DFT results

When an ordered monolayer of the sulfonic acid C12H26O3S (R-SO3H → RSO3* + H*, R = dodecyl, H* on a surface anion) on bare tetragonal SrTiO3(001), SrO-ended is calculated with r2SCAN+rVV10 on rev-vdW-DF2 geometries (remark: this kind of calculation missed its lab check), the surface density that minimises the energy per adsorbed molecule (2.2, 3.3 and 4.95 compared) is 2.20 molecules/nm².

When the gas-phase dissociative ionization e⁻ + CrO2(OH)(OtBu) → CrO2(OtBu)⁺ + OH + 2 e⁻ is calculated with PBE0-D3(BJ)//ωB97X-D3(BJ) (remark: not checked against measurements), the thermodynamic threshold energy at 0 K is 12.78 eV.

When ZnO (wurtzite), Ca content 25% of cation sites ((0001) epitaxial film, biaxial strain of -1%, alloy modelled by one Zn36Ca12O48 SQS, spatially uniform P reversal passing through hexagonal BN-like layers) is calculated with r2SCAN+rVV10, the average volume per cation in the transition-state structure is 21.82 Å3, the c/a at the transition state is 1.356 and the calculated band gap (at the transition state) is 2.04 eV.

When B on C's site next to Ge on Si's site in 4H-SiC (space group P63mc) (4H polytype, charge 0, spin 1/2, on the hexagonal site of Si and the quasi-cubic site of C, about C1 symmetry, nucleus: Si with 4 C at 1.88 to 1.89 Å, 4.81 Å from the atom with the most spin) is calculated with DD-PBE0 on HSE06 geometries, the ∫(ρ↑ − ρ↓) dV over the atom's Voronoi cell is 0.011 electrons.

We ran DD-PBE0 on HSE06 geometries on a complex of a copper interstitial and a nitrogen-on-oxygen substitution (Cu_i–N_O) in α-Al2O3 (space group R-3c, #167) (charge -1, spin 1/2, about C1 symmetry, nucleus: O with 3 Al at 1.82 to 1.88 Å and 1 Cu at 2.01 Å, 2.53 Å from the atom with the most spin) (remark: this charge is never the stable one) and found that its isotropic ¹⁷O HFCC is -171 MHz, its ¹⁷O anisotropic HFCC A_aniso (A∥ = A_iso + 2A_aniso) is -19.0 MHz, its oxygen-17 quadrupole coupling constant (QCC) is 2.39 MHz and its ∫(ρ↑ − ρ↓) dV over the atom's Voronoi cell is 0.127 electrons.

When the reaction Al(CH3)3Cl* → Al(CH3)2Cl* + CH3* on Ru(0001) is calculated with harmonic transition-state theory on RPBE//rev-vdW-DF2, the log10 of the reverse rate coefficient in s⁻¹ per surface site at 300 °C, for unit coverages of the reacting species is 12.1.

We ran r2SCAN+rVV10 with HSE06 band edges on a carbon-on-cadmium substitution (C_Cd) in CdTe (remark: a charge may not be stable) and found that its highest stable charge q is 2 e.

When Sb on Si's site next to interstitial O in zinc-blende SiGe (space group F-43m) (an ordered alloy, charge -1, Cs symmetry, local vibrational mode: the 3rd highest of 8, mostly of atoms other than the defect's O) is calculated with PBEsol at r2SCAN's lattice, the ω_harm (64-site cell, 1 k-point) is 436 cm⁻¹.

When a metal with a share of the trapped electrons at an O vacancy holding one H (charge -1; with two electrons trapped on metals) in a-In–Ga–Zn–O with cation ratio In:Ga:Zn = 10:1:1 is calculated with LAK ΔSCF on r2SCAN geometries (remark: not checked against measurements; a learned potential made the glass; without the cell's charged background, about 0.2 eV higher per unit of positive charge; most sites may ionize in a larger cell; some sites aren't minima in HSE06; some sites include a lasting rearrangement of the glass; most sites are probably less stable than at charge +1), the mean shift in In 3d core-electron binding energy (ΔCEBE) across the 6 sites whose first coordination shell is 3 O, measured from the In average in the defect-free film is -0.38 eV, the ΔBE(In 3d) vs. the defect-free film's In mean, avg. of the 4 sites bonded to 3 O + 1 H is -0.26 eV and the mean shift in In 3d core-electron binding energy (ΔCEBE) across the 20 sites whose first coordination shell is 4 O, measured from the In average in the defect-free film is -0.40 eV.

When the reactant complex of the gas-phase insertion BCl3 + GeH2 → BCl2GeH2Cl (singlet) is calculated with ωB97X-D3(BJ), the S_rel (298 K, 1 bar, separated reactants as zero) is -143.3 J/(mol K), the r(B–H) for the extra bond linking the two reactants is 1.31 angstrom, the MBO(B–H) for the additional bond between reactants 1 and 2 is 0.57 and the Hirshfeld charge of the first reactant fragment is -0.17 e.

We ran LAK on r2SCAN geometries on an In atom (bonded to 5 O; 2.74 Å from the defect) at an O vacancy holding one H (charge -1; as H on metal; the missing O was bonded to 1 Ga and 3 Zn; nearest metals Zn at 1.6 Å, Zn at 1.8 Å, Ga at 1.9 Å, Zn at 2.0 Å and In at 3.4 Å) in InGaZnO4 in the amorphous state (remark: such values missed their lab check, which had only other elements; a learned potential made the glass; metals trap two of the electrons, and in HSE06 such forms are almost never as stable as charge +1) and found that its indium-115 quadrupolar coupling C_Q is 217 MHz.

We ran DD-PBE0 on HSE06 geometries on a complex of an oxygen monovacancy and a lanthanum-on-zirconium substitution (V_O–La_Zr) in m-ZrO2 (charge +2, spin 1/2, on the O site with 3 Zr at a mean 2.09 Å, about C1 symmetry, nucleus: Zr with 7 O at 2.04 to 2.62 Å, 2.62 Å from the atom with the most spin) (remark: the isotropic part lacks core polarization) and found that its axial hyperfine parameter b of ⁹¹Zr (defined by A∥ = a + 2b) is -0.32 MHz.

We ran DD-RSH-CAM on Li on Mg's site in Mg3CdTe4 (space group P-43m) (an ordered alloy) (remark: this method missed its lab check) and found that its highest stable charge q is 1 e and its lowest stable charge state q is -1 e.

We ran DFT-HSE06 on interstitial H in the HfO2/Ge(001) interface region (0.2 Å into the Ge from interface 1, the upper (001) face of Ge against HfO2, bonded to 1 O at charge +1, bonded to 1 O at charge -1) (remark: one site in one model) and found that its total spin magnetic moment (q = +1) is 0.00 Bohr magnetons, its nearest-neighbor distance of the H atom, to O, charge state +1 is 0.964 angstrom and its intrinsic atomic orbital (IAO) partial charge of H in charge state +1 is 0.38 e.

When the gas-phase formation of Sc(CH3)Cl2 and In(CH3)2Cl from ScCl3 and In(CH3)3 via ligand exchange is calculated with ωB97X-D3(BJ), the ΔS_rxn at 298 K and 1 bar is 14.1 J/(mol K) and the ZPE correction to ΔH_rxn is -2.5 kJ mol⁻¹.

We ran DFT-r2SCAN on interstitial H near the interface of Si3N4 on Si(111) (1.3 Å into the amorphous Si3N4 from interface 2, bonded to 1 N at charge +1, bonded to 1 N at charge -1, Fermi level at the VBM of Si, against H2 molecules) (remark: one site in one model; not checked against measurements) and found that its defect formation energy in charge state +1 is 0.00 eV.

When an O atom (bonded to 2 Si at 1.62 to 1.63 Å with an angle of 122°; 5.1 Å from the defect's centre; 4.5 Å into the amorphous Si4O5N2 from the other interface) at an O vacancy with added 2 F (charge 0; 1.5 Å into the amorphous Si4O5N2 from the interface) in a stack of Si4O5N2 on Si(001) is calculated with r2SCAN ΔSCF on HSE06 geometries (remark: atoms' shifts narrowly missed their lab check; one small model of the interface), the O 1s BE shift vs. the same atom without the defect is -0.20 eV.

When the V_Mo–F complex in MoSi2 (space group I4/mmm, #139) (F coordinated by 1 Si) is calculated with r2SCAN+rVV10 on rescaled r2SCAN geometries (remark: not checked against measurements), the interstitial F–vacancy binding energy without zero-point correction (positive = attractive) is 4.36 eV and the vacancy trap binding energy for the fluorine interstitial (attraction positive, r2SCAN ZPVE included) is 4.37 eV.

When the band of the antisymmetric N-C stretch of CH3 bonded to N (mixed with the rock of CH3 bonded to N; the lower in wavenumber of 2 such; one mode per cell) at the reacting site before the step NMe2* + H* → HNMe2 (earlier: HNMe2 dissociates at a bond to H) on bare rhodium (111) substrate (supercell cross-section 1.0 nm²) is calculated with r2SCAN+rVV10 (remark: not checked against measurements), the I_IR per cell (E ⊥ surface) is 0.0 km/mol.

We ran optB86b-vdW on r2SCAN geometries on a rhenium-on-ruthenium substitution (Re_Ru) in RuSi (space group Pm-3m, #221) (chemical potentials bounded by the elemental phases or spontaneous vacancy formation, competing compounds not considered) (remark: not checked against measurements) and found that its defect formation energy of dissolved Re, Ru-rich chemical potentials, bulk Re reference is 0.10 eV and its defect formation energy of dissolved Re, Si-rich chemical potentials, bulk Re reference is -0.50 eV.

When a surface Ge atom (bonded to 2 Ge, and to N of the adsorbate; 0.2 Å above the adsorbate-free surface's top heavy atom) beside reacted NH (inserted into a surface Ge-Ge bond) on clean Ge(100)-p(2×2) with buckled dimers (adsorbed at a surface density of 0.78 × 10¹⁴ per cm²) is calculated with r2SCAN+rVV10 (remark: other products may be lower), the minimum Ge–Ge bond length is 2.54 angstrom, the maximum Ge–Ge bond length is 2.59 angstrom and the surface–adsorbate Ge–N bond length is 1.95 angstrom.

We ran r2SCAN on HSE06 geometries on a complex of a magnesium-on-hafnium substitution and a fluorine-on-oxygen substitution (Mg_Hf–F_O) in ordered Hf0.5Zr0.5O2 (space group Pc, #7) (polar orthorhombic phase, Hf and Zr in alternate (001) planes, charge 0, spin 1/2, on the O site with 1 Hf and 2 Zr at a mean 2.11 Å, about C1 symmetry, nucleus: O with 1 Mg at 2.10 Å, 1 Hf at 2.26 Å and 1 Zr at 2.27 Å, with the most spin) (remark: this charge is never the stable one; in a test radical the isotropic part was over 25% off the all-electron value) and found that its isotropic ¹⁷O HFCC is -92.1 MHz and its ¹⁷O anisotropic HFCC A_aniso (A∥ = A_iso + 2A_aniso) is -115 MHz.

We ran DFT-PBEsol on a single Ti adatom on monolayer h-BN (remark: the same calculation in r2SCAN+rVV10 missed its lab check on barriers) and found that its ΔE_hop, easy direction is 0.280 eV.

We ran HISS on a Ge vacancy near the SiO2/strained Si0.75Ge0.25(001) interface (in-plane lattice parameter of Si) (4.7 Å deep on the Si0.75Ge0.25 side of interface 2, site with 1 Ge and 3 Si bonds, E_F = E_VBM(Si0.75Ge0.25), μ from Ge) (remark: one site in one model; the defect moves or rebonds away from this site; not converged with the cell's size; not checked against measurements) and found that its defect formation energy in charge state -1 is 4.68 eV.